Simulation summary

When a surface Rh atom (bonded to 9 Rh, and to Cl and Al of the adsorbate; 0.1 Å above the adsorbate-free surface's top heavy atom) beside intact adsorbed AlMe2Cl on bare Rh(111) (coverage 1.01 per nm²) is calculated with RPBE ΔSCF on r2SCAN+rVV10 geometries (remark: its lab check passed, but had no case like this; partly dissociated, with a bond stretched by over 18%; at best metastable, as a reacted form is lower), the core-level Rh 3d5/2 binding energy (from the Fermi level, calibrated to one measured line) is 306.99 eV and the core-level Rh 3d5/2 binding-energy shift (relative to the substrate's own line) is -0.23 eV.